LuScO3 (R3m); MACE-MPA-0 (machine-learned potential); G_H: 61.53 GPa; isotropic Young's modulus in the Voigt–Reuss–Hill (VRH) scheme: 162.8 GPa; C11: 239.5 GPa; C12: 136.1 GPa; C13: 101.0 GPa; C33: 228.6 GPa